crystal, case, functional, remark, energy relative to the polar Pca21 film [meV per formula unit]
HfO2 in the polar orthorhombic Pca2_1 phase, "polar-phase (101) in-plane lattice, ε∥ = -2%, this phase in its lowest-energy epitaxial orientation", DFT (PBEsol), not checked against measurements, 0.0